Calculations on triclinic C<sub>14</sub>H<sub>14</sub>O<sub>2</sub>Se<sub>2</sub> [P-1] with r2SCAN+rVV10 yield a hole mass along an axis tilted 14° from [10−1] of 1.7 m_e, a hole mass m<sub>h</sub> at 9° off the b-axis of 6.8 m_e and a hole mass along an axis tilted 17° from [101] of 19 m_e.
Calculations on FeVO<sub>4</sub>-IV with r2SCAN+U yield a hole effective mass at 32° from the normal to the bc plane of 1.1 m_e, a valence-band hole effective mass at an angle of 32° to c of 2.4 m_e and a b-axis hole effective mass of 3.4 m_e.
Calculations on monoclinic C<sub>6</sub>H<sub>5</sub>FN<sub>2</sub>O<sub>4</sub> [Pc] with r2SCAN+rVV10 yield a hole eff. mass (c direction) of 7.0 m_e and a b-axis hole effective mass of 7.3 m_e.
With r2SCAN+U+rVV10, we obtain for Tl2VBr2Cl4 [C2/m] a hole effective mass at 16° from the normal to the bc plane of 0.52 m_e, a valence-band hole effective mass at an angle of 16° to c of 1.4 m_e and a b-axis hole effective mass of 2.9 m_e.
With r2SCAN+rVV10, we obtain for monoclinic Mn<sub>2</sub>SnS<sub>6</sub> [C2/m] a hole mass along an axis tilted 3° from [10−1] of 0.53 m_e, a hole mass along an axis tilted 24° from [101] of 2.7 m_e and a b-axis hole effective mass of 2.8 m_e.
Calculations on KCeAgSe3 [P21/m] with r2SCAN+rVV10 yield a b-axis hole effective mass of 0.47 m_e and a hole effective mass m<sub>h</sub>* at 3° from [100] of 23 m_e.
Calculations on monoclinic K<sub>2</sub>UTiSe<sub>4</sub> [P2/m] with r2SCAN+rVV10 yield a b-axis hole effective mass of 0.49 m_e and a hole effective mass at 4° from the normal to the bc plane of 25 m_e.
Calculations on K2Ti(O2)F4·H2O [P21/c] with r2SCAN meta-GGA yield a valence-band hole effective mass at an angle of 2° to c of 6.4 m_e and a hole effective mass at 2° from the normal to the bc plane of 9.6 m_e.
With r2SCAN+rVV10, we obtain for Ca4Sb2S [I4/mmm] an effective mass of holes in the a–b plane of 0.86 m_e and a hole eff. mass (c direction) of 0.22 m_e.
With r2SCAN meta-GGA, we obtain for Na3Tl3CoO8 [R-3m] an effective mass of holes in the a–b plane of 2.1 m_e.
With r2SCAN meta-GGA, we obtain for monoclinic Cs<sub>2</sub>KCo(CN)<sub>6</sub> [P2<sub>1</sub>/c] a hole effective mass at 3° from the normal to the bc plane of 40 m_e, a b-axis hole effective mass of 48 m_e and a valence-band hole effective mass at an angle of 3° to c of 50 m_e.
Calculations on monoclinic ordered Na<sub>1.5</sub>Li<sub>0.5</sub>ZrSe<sub>3</sub> [C2/m] with r2SCAN meta-GGA yield an a-axis hole mass m<sub>h</sub>,a of 0.49 m_e, a b-axis hole effective mass of 0.49 m_e and an effective hole mass along the ab-plane normal of 4.5 m_e.
With r2SCAN meta-GGA, we obtain for IrCdTlH6 [P312] an effective mass of holes in the a–b plane of 1.1 m_e and a hole eff. mass (c direction) of 0.53 m_e.
With r2SCAN+U, we obtain for monoclinic Ca<sub>2</sub>CoSbO<sub>6</sub> [P2<sub>1</sub>/c] an effective mass of holes at 4° to the ab-plane normal of 1.1 m_e, a b-axis hole effective mass of 2.1 m_e and a hole effective mass m<sub>h</sub>* at 4° from [100] of 2.2 m_e.
With r2SCAN+U, we obtain for orthorhombic MnFeO<sub>3</sub> [Ibca] a hole eff. mass (c direction) of 1.5 m_e.
With r2SCAN+rVV10, we obtain for monoclinic C<sub>5</sub>H<sub>8</sub>O<sub>4</sub> [C2/c] an effective hole mass m<sub>h</sub> parallel to [10−1] of 1.0 m_e, a b-axis hole effective mass of 6.3 m_e and a hole mass along an axis tilted 19° from [101] of 42 m_e.
With r2SCAN+U+rVV10, we obtain for FeGaCl5 [C2/c] a b-axis hole effective mass of 8.9 m_e and an a-axis hole mass m<sub>h</sub>,a of 17 m_e.
With r2SCAN meta-GGA, we obtain for triclinic VO<sub>2</sub>F [P1] an a-axis hole mass m<sub>h</sub>,a of 2.0 m_e and a hole mass along an axis tilted 26° from [1−11] of 34 m_e.
Calculations on triclinic C<sub>18</sub>H<sub>22</sub>Cl<sub>4</sub>N<sub>6</sub>O<sub>4</sub>Pt [P-1] with r2SCAN+rVV10 yield a m<sub>h</sub>* normal to the bc plane of 8.9 m_e and a hole mass along an axis tilted 15° from [011] of 25 m_e.
Calculations on monoclinic NbOCl<sub>2</sub> [C2/m] with r2SCAN+rVV10 yield a hole effective mass at 5° from the normal to the bc plane of 16 m_e, a valence-band hole effective mass at an angle of 5° to c of 24 m_e and a b-axis hole effective mass of 25 m_e.
With r2SCAN+rVV10, we obtain for ZnInCl3 [P1] an effective mass of holes at 19° to the ab-plane normal of 1.9 m_e, a hole mass along an axis tilted 25° from [1−10] of 3.2 m_e and a hole mass along an axis tilted 20° from [110] of 6.6 m_e.
With r2SCAN meta-GGA, we obtain for rhombohedral Rb<sub>3</sub>Sc<sub>2</sub>F<sub>9</sub> [R-3c] an effective mass of holes in the a–b plane of 20 m_e and a hole eff. mass (c direction) of 5.3 m_e.
Calculations on monoclinic Cs<sub>2</sub>RbLaF<sub>6</sub> [P2<sub>1</sub>/c] with r2SCAN meta-GGA yield an a-axis hole mass m<sub>h</sub>,a of 5.5 m_e, a b-axis hole effective mass of 5.7 m_e and an effective hole mass along the ab-plane normal of 9.6 m_e.
Calculations on triclinic OsBr<sub>5</sub>Cl [P-1] with r2SCAN+rVV10 yield a hole mass m<sub>h</sub> at 14° off the b-axis of 0.31 m_e, a hole mass along an axis tilted 18° from [011] of 1.8 m_e and a m<sub>h</sub>* normal to the bc plane of 39 m_e.